Calculated properties

r2SCAN predicts that Na2CdSn in P63/mmc (r2SCAN structure) (remark: its Fermi surface is small, so slight doping could change this greatly) has an average Fermi velocity of 3.84 ×10⁵ m/s. RPBE gives a Mo substitutional paired with a vacancy in Ir (in the lowest-energy configuration along its migration path) (remark: a rival form or path lies close; the same calculation in PBEsol missed its lab check) a P_min, lowest principal value of the elastic dipole tensor Pij (P > 0 for expansion) of -9.7 eV, a second-largest principal component of the elastic dipole tensor (positive if the defect expands the lattice) of -9.7 eV and a P1 (elastic dipole principal values ordered P1 ≥ P2 ≥ P3, positive for dilatation of the crystal) of -9.3 eV. r²SCAN+rVV10 predicts that a (001)-cut slab of alpha-PbO2-type TiO2 (Pbcn) with 10 cationic layers and vacuum on both sides (Miller indices referred to a 4.5 × 5.5 × 4.9 Å cell, clean surface) (remark: not checked against measurements) has a cation sublattice layer spacing L1–L2 (L1 at the surface, both faces averaged) of 2.365 Å, a cation sublattice layer spacing L2–L3 (L1 at the surface, both faces averaged) of 2.492 Å, a cation sublattice layer spacing L3–L4 (L1 at the surface, both faces averaged) of 2.420 Å, a cation sublattice layer spacing L4–L5 (L1 at the surface, both faces averaged) of 2.455 Å and a cation sublattice layer spacing L5–L6 (L1 at the surface, both faces averaged) of 2.432 Å. rev-vdW-DF2//r²SCAN+rVV10 predicts that the reaction EtI → C2H4I* + H* (by C-H scission; EtI = iodoethane) on bare Cu(111) (0.88 nm² cell) (remark: r2SCAN+rVV10 missed its lab check on barriers; a lower path may exist) has a transition-state energy relative to the adsorbed state of 1.55 eV and a transition-state energy relative to the separated reactants of 0.89 eV. RPBE//rev-vdW-DF2 predicts that the decomposition IrCl(CO)2* → Ir(CO)2* + Cl* over Si-terminated IrSi(011), indexed with b < a < c (remark: this method puts whole depositions too far uphill) has a reaction energy for separately adsorbed reactants and products of -0.64 eV. ωB97M-V//ωB97X-D3(BJ) gives removal of a neutral OH fragment from RuO2(OH)2⁺ in vacuum to leave RuO2(OH)⁺ (remark: not checked against measurements) a 0 K dissociation energy of 2.57 eV. B2GP-PLYP-D3(BJ)//ωB97X-D3(BJ) gives the dissociation of an isolated GaCl2Br molecule into GaClBr and Cl⁻ upon capture of a free electron (remark: not checked against measurements) a thermochemical threshold at 0 K of 0.54 eV. DD-RSH-CAM gives Ga on Y's site in YAG (Y3Al5O12) in Ia-3d a zero-phonon line (ZPL) for electron capture at q = +1 of 5.84 eV, a lattice relaxation energy for electron capture by the +1 charge state of 1.53 eV, a mean energy of the phonons coupled to electron capture by a center of charge +1 of 68 meV, a lower bound to the Huang-Rhys S factor for electron capture at a centre in charge state +1 of 22.4, a classical NMP barrier (e⁻ capture, initial charge state +1) of 3.04 eV and an Eem (radiative e⁻ capture, initial charge +1) of 4.31 eV.